Calculated properties

Compound  Case  Functional  Remark  lg D_defect (D in cm²/s, 300 °C, along [-110])
Si-site vacancy at the Si/W-terminated (110) facet of WSi2 (C11b)  bulk-terminated surface  r²SCAN + transition-state theory with r²SCAN vibrations  this method missed its lab check on pure metals' adatoms; this ideal face wouldn't be stable in equilibrium  -8.7